According to r²SCAN+rVV10, a rock-salt ThSe (100)/tetragonal FePt (001) stack has a separation work of 3.14 J m-2, a shortest nearest-neighbor distance across the interface of 2.69 angstrom and a Φ(ThSe) − Φ(FePt) of -2.62 eV.
According to r²SCAN+rVV10, a hexagonal MoN (11$\bar{2}$0)/hexagonal Mg (0001) stack has a separation work of 2.31 J m-2, a shortest nearest-neighbor distance across the interface of 2.11 angstrom and a Φ(MoN) − Φ(Mg) of 0.19 eV.
According to r²SCAN+rVV10, a cubic Fe (100)/tetragonal BaSrTi$_{2}$O$_{6}$ (110) [perovskite (100)] stack (remark: this method failed a lab check: work of separation) has a separation work of 2.83 J m-2.
At the r²SCAN+rVV10 level, a β-W (111)/rhombohedral PdCoO$_{2}$ (0001) stack shows a separation work of 6.07 J m-2, a shortest nearest-neighbor distance across the interface of 2.50 angstrom and a Φ(W) − Φ(PdCoO$_{2}$) of -0.13 eV.